{"compound": "Na₃PO₄", "space_group": "#121", "method": "PBEsol", "remark": "doubtful", "hole mass (harmonic mean over directions) [m_e]": 6.800}
{"compound": "Ga₇AlS₈", "space_group": "#156", "method": "rVV10", "hole mass (harmonic mean over directions) [m_e]": 0.407}
{"compound": "SrCaZr₂O₆", "space_group": "#123", "method": "r2SCAN", "remark": "doubtful", "hole mass (harmonic mean over directions) [m_e]": 1.283}
{"compound": "C₄H₁₂Cl₂PtS₂", "space_group": "#14", "system": "at a pressure of 1.5 GPa", "method": "HSE06+D3", "remark": "doubtful: two programs disagree under rVV10", "hole mass (harmonic mean over directions) [m_e]": 8.394}
{"compound": "MgZnS₂", "space_group": "#26", "system": "under uniaxial strain of -2.4% in the [010] direction", "method": "PBEsol+D3(BJ)", "hole mass (harmonic mean over directions) [m_e]": 0.607}
{"compound": "Mg2Cd3S5", "space_group": "I-4m2", "method": "PBEsol+D3(BJ)", "hole mass (harmonic mean over directions) [m_e]": 0.479}
{"compound": "C₄H₁₀Br₂CuN₁₀", "space_group": "#2", "system": "at a pressure of 8 GPa", "method": "HSEsol", "hole mass (harmonic mean over directions) [m_e]": 1.981, "largest spin moment on one atom [μB]": 0.657}
{"compound": "C₂H₆Ca", "space_group": "#14", "method": "rVV10", "remark": "doubtful", "hole mass (harmonic mean over directions) [m_e]": 1.647}